| formula | symmetry | system | functional | remark | result |
|---|---|---|---|---|---|
| MgLaIr<sub>2</sub>Ge<sub>2</sub>(10-10) slab | P-3m1 | 11.2 Å film | r2SCAN | doubtful | DOS near E<sub>F</sub> (about ±0.2 eV) 0.586 states/eV per atom |
| VTaCSi | P-3m1 | - | rMS-RPBEl | - | DOS near E<sub>F</sub> (about ±0.4 eV) 0.427 states/eV per atom |
| alpha-LiN<sub>3</sub>(010) slab | - | 6.6 Å film | HISS | - | EA 1.14 eV |
| ZrCoPt<sub>2</sub>(100) slab | I4/mmm | 7.8 Å film | LDA | - | DOS near E<sub>F</sub> (about ±0.2 eV) 1.055 states/eV per atom; spin polarization near the Fermi level -43.83 %; largest atomic spin magnetic moment 1.744 Bohr magnetons |